Calculations on the Ca-Y-Cu-Zn compound CaYCuZn [P4mm] with r²SCAN yield a mean Bader basin volume (Ca) of 15.4 Å³, a mean Bader basin volume (Y) of 17.0 Å³, a mean Bader basin volume (Cu) of 28.2 Å³ and a mean Bader basin volume (Zn) of 29.4 Å³.

Calculations on ordered Mg0.5Zn0.5Se [I-42d] with r²SCAN+rVV10 yield a mean Bader basin volume (Mg) of 6.8 Å³, a mean Bader basin volume (Zn) of 14.7 Å³ and a mean Bader basin volume (Se) of 37.7 Å³.